Simulation summary

Q: What does PBEsol give for ordered Mg0.5Zn0.5Se (Cm) (-1.2% uniaxial deformation along [001])?
A: The hole mass (harmonic mean over directions) is 0.396 m_e, the energy relative to the unstrained cell is 0.612 meV/atom and the uniaxial stress, positive in tension is -0.650 GPa.

Q: What does r²SCAN give for Al2YLaO6 (R32) (ε = +3.6% along [11-20], all other strain components zero) (remark: doubtful: the cells may differ in a second way, such as a distortion that only some of them made, so their differences needn't come from the stated change)?
A: The hole mass (harmonic mean over directions) is 1.082 m_e and the energy relative to the unstrained cell is 14.33 meV/atom.

Task: estimate the PBEsol result for PbZrO3 (Pnma) (+3% uniaxial strain along [010], other dimensions held) (remark: doubtful).
Answer: hole mass (harmonic mean over directions) 0.790 m_e

Q: What does PBEsol give for LaLuAl2O6 (I-42m)?
A: The hole mass (harmonic mean over directions) is 1.057 m_e.

Task: estimate the PBE result for a sheet of Bi2STe2 (remark: doubtful).
Answer: hole mass (harmonic mean over directions) 0.614 m_e

Task: estimate the LDA result for GeC (P3m1) ((0001) in-plane biaxial strain of -3%).
Answer: hole mass (harmonic mean over directions) 0.507 m_e

Task: estimate the PBEsol result for CdZn2Mg3S3Se3 (P31m) (-2.4% uniaxial deformation along [0001]).
Answer: hole mass (harmonic mean over directions) 0.347 m_e, energy relative to the unstrained cell 2.697 meV/atom and uniaxial stress, positive in tension -1.493 GPa

Q: What does r²SCAN give for AlLiBr4 (Cmmm)?
A: The hole mass (harmonic mean over directions) is 1.096 m_e.